Computed values

Experiment gives AlCu3 (phase not stated) a formation enthalpy of -16.8 kcal/mol (298 K). When orthorhombic AlCu3 (Pmm2) is calculated with rSCAN (remark: doubtful: it includes the strain energy of another functional's geometry), the energy of formation is -0.15 eV per atom.